At the HSE06 on r²SCAN geometries level, an In atom (bonded to 4 O; to 5 O without the defect; 2.46 Å from the defect) at an O vacancy (charge 0; the missing O was bonded to 1 In, 2 Ga and 1 Zn; nearest metals Zn at 1.7 Å, Ga at 1.8 Å, Ga at 1.9 Å, In at 2.5 Å and Zn at 3.7 Å) in amorphous InGaZnO4 of low density (5.24 g/cm³) (remark: such values missed their lab check, which had only other elements; a learned potential made the glass) shows a ¹¹⁵In quadrupole coupling C_Q (eQV_zz/h) of 304 MHz.
At the HSE06 on r²SCAN geometries level, an In atom (bonded to 6 O; 3.16 Å from the defect) at interstitial H (charge -1; as H on metal; nearest metals In at 1.8 Å, In at 2.1 Å, Zn at 2.6 Å, Ga at 3.1 Å and In at 3.2 Å) in amorphous In-Ga-Zn oxide (In:Ga:Zn = 3:1:2) (remark: such values missed their lab check, which had only other elements; a learned potential made the glass; usually not the lowest form at this charge) shows a ¹¹⁵In quadrupole coupling C_Q (eQV_zz/h) of 139 MHz.
At the r²SCAN level, an In atom (bonded to 5 O at 2.06 to 2.21 Å) in amorphous In2O3 (a-In2O3) (undefected host, quenched structure no. 3) (remark: such values missed their lab check, which had only other elements; a learned potential made the glass) shows a ¹¹⁵In quadrupole coupling C_Q (eQV_zz/h) of -227 MHz and an EFG asymmetry parameter η of 0.38.
According to HSE06 on r²SCAN geometries, an In atom (bonded to 5 O; 3.41 Å from the defect) at interstitial H (charge -1; as a hydroxyl; nearest metals Ga at 2.4 Å, Zn at 2.5 Å, In at 2.6 Å, Zn at 2.7 Å and Ga at 3.1 Å) in In-Ga-Zn oxide (amorphous, 2:1:1 metal atomic ratio) (remark: such values missed their lab check, which had only other elements; a learned potential made the glass; metals trap two of the electrons, and in HSE06 such forms are almost never as stable as charge +1; includes a lasting rearrangement of the glass) has a ¹¹⁵In quadrupole coupling C_Q (eQV_zz/h) of -183 MHz.
At the r²SCAN level, an In atom (bonded to 5 O at 2.09 to 2.16 Å) in amorphous In-Ga-Zn oxide (In:Ga:Zn = 4:1:1) (defect-free, quenched sample 1) (remark: such values missed their lab check, which had only other elements; a learned potential made the glass) shows a ¹¹⁵In quadrupole coupling C_Q (eQV_zz/h) of 177 MHz and an EFG asymmetry parameter η of 0.57.